Calculated properties

At the r²SCAN on r²SCAN+rVV10 geometries level, a surface Co atom (bonded to 9 Co, and to C of the adsorbate; 0.1 Å above the adsorbate-free surface's top heavy atom) beside reacted MgCp2 (split into C5H5Mg (on Co) and C5H5 (on Co)) on bare Co(0001) (coverage 1.19 per nm²) (remark: other products may be lower) shows a Bader charge of Co (ground state) of 0.14 e, a Bader charge of Co (with the core hole, counting its charge) of 0.01 e, a local spin moment of Co (ground state) of 1.69 μB and a local spin moment of Co (with the core hole) of 0.38 μB.
At the DFT-r2SCAN level, Co migration by the vacancy mechanism in TiTaN2 (space group I41/amd) (an ordered alloy, on N's site, paired with a vacancy of N) shows a Bader charge of Co (in the lowest state) of -1.54 e, a magnetic moment of Co (in the lowest state) of 0.0 μB, a relaxation volume (in the lowest state) of 6.7 Å³, a shortest Co-Ti distance (in the lowest state) of 2.17 Å and a shortest Co-Ta distance (in the lowest state) of 2.26 Å.